DFT results

Q: What does r2SCAN+rVV10 give for a Si3≡Si• dangling bond near the SiO2/Si(001) interface, model 3 (0.8 Å into the Si from interface 2, total charge 0, reaction: Si• + HF → Si-F + H) (remark: one path at one site in one model; the released atom ends up bonded, not free; not checked against measurements)?
A: The forward barrier is 1.05 eV.

Q: What does HSE06 give for an O vacancy near the interface of SiO2 on the polar faces of Al0.25Ga0.75N (3.0 Å into the amorphous SiO2 from interface 1, the metal face, (0001), of Al0.25Ga0.75N against SiO2, total charge 0, reaction: Si-Si + H2O → Si-OH + H-Si) (remark: one path at one site in one model; the molecule starts bonded to another atom; may include a change elsewhere in the stack; more than one step, with one saddle converged; not checked against measurements)?
A: The forward barrier is 3.48 eV.

Q: What does r2SCAN give for a Si dangling bond (backed by two Si and one Ge, a model of the Pb1 centre) near the interface of SiO2 on Si0.75Ge0.25(001) strained to Si (1.0 Å into the Si0.75Ge0.25 from interface 1, total charge 0, reaction: Si-Cl + H2O → Si-OH + HCl) (remark: one path at one site in one model; an end point may not be fully relaxed; not checked against measurements)?
A: The forward barrier is 1.18 eV, the reverse barrier is 0.67 eV and the reaction energy (final less initial state) is 0.51 eV.

Task: estimate the r2SCAN result for O vacancy close to the Ge(001)/GeO2 interface (2.1 Å into the amorphous GeO2 from interface 1, total charge 0, reaction: Ge-Ge + H2O → Ge-OH + H-Ge) (remark: one path at one site in one model; not checked against measurements).
Answer: forward barrier 1.58 eV, reverse barrier 0.78 eV and reaction energy (final less initial state) 0.80 eV

Task: estimate the HSE06 result for a regular Si-O bond in the near-interface region of SiO2 on the polar surfaces of the 4H polytype of SiC (model 3) (0.2 Å into the amorphous SiO2 from interface 1, the Si face, (0001), of 4H-SiC against SiO2, total charge 0, reaction: Si-O + H2O → Si-OH + H-O) (remark: one path at one site in one model; a route with other bond changes is lower; an end point may not be fully relaxed; HSE06 and r2SCAN have different tops; not checked against measurements).
Answer: forward barrier 1.52 eV and reverse barrier 1.75 eV

Q: What does r2SCAN give for a regular Si-Si bond site in the near-interface region of SiO2 on (001)-oriented Si0.5Ge0.5 pseudomorphically strained to Si (1.6 Å into the Si0.5Ge0.5 from interface 1, total charge 0, reaction: Si-Si + NH3 → Si-NH2 + H-Si) (remark: one path at one site in one model; an end point may not be fully relaxed; the start differs between HSE06 and r2SCAN; not checked against measurements)?
A: The forward barrier is 2.43 eV and the reaction energy (final less initial state) is 0.71 eV.

Task: estimate the r2SCAN+rVV10 result for an O vacancy near the interface of HfSiO4 on Si(001) (2.7 Å into the amorphous HfSiO4 from interface 1, the upper (001) face of Si against HfSiO4, total charge 0, reaction: the O vacancy + H2 → 2 H on its cations) (remark: one path at one site in one model; not checked against measurements).
Answer: forward barrier 0.63 eV

Q: What does RPBE give for a dangling bond on an O atom bonded to two Hf, near the interface between amorphous HfO2 and 1L MoS2 (1.2 Å into the amorphous HfO2 from interface 1, total charge 0, reaction: O-H → bare O + H on a nearby anion) (remark: one path at one site in one model; not checked against measurements)?
A: The forward barrier is 0.88 eV, the reverse barrier is 0.15 eV and the reaction energy (final less initial state) is 0.73 eV.